First-principles data

| crystal | symmetry | system | theory | ΔE_sub [eV] |
|---|---|---|---|---|
| HfGe4SiN8 | No. 160 | C-for-N substitution (next to 1 Si), 1 in 32 | r2SCAN | 3.22 |